Compound; System; Functional; Remark; log10(rate/s⁻¹) of the lowest-barrier F hop to a new site, q = +1, T = 100 °C; log10(rate/s⁻¹) of the lowest-barrier F hop to a new site, q = +1, T = 250 °C; log10(rate/s⁻¹) of the lowest-barrier F hop to a new site, q = +1, T = 400 °C
substitutional F at the O site in amorphous InGaZnO₄; mean over sites; HSE06 + transition-state theory with r²SCAN prefactors; "a learned potential made the glass; not checked against measurements; a lower hop is often missed; one hop doesn't show how mobile it is"; -11.0; -4.0; -0.1